Calculated properties

Formula & Space group & Case & Functional & Remark & Result \\
\hline
α-Al2O3 & R-3c & Ga on Al's site next to a vacancy of O, charge -1, spin 1/2, about C1 symmetry, nucleus: O with 3 Al at 1.82 to 1.91 Å and 1 Ga at 2.18 Å, 2.18 Å from the atom with the most spin & r2SCAN on HSE06 geometries & - & ¹⁷O NQCC 1.77 MHz; spin-up minus spin-down electron count in the atom's Voronoi cell 0.028 electrons \\
thermal ALD of Mo5Si3 on Si-terminated Mo5Si3(110) from MoCl4, then Si2H6 & - & doses: 10 Pa for 2 s then 100 Pa for 10 s, with 5 s purges & a mean-field microkinetic model on RPBE//rev-vdW-DF2 (worse than guessing on published processes) & this model missed its lab check; some by-products' volatility is assumed; self-limited growth, off the film's composition; the amount may depend on the film's assumed reach & net number of Mo atoms deposited per unit area per cycle at 400 °C 2.1 atoms/nm²; net number of Si atoms deposited per unit area per cycle at 400 °C 4.2 atoms/nm² \\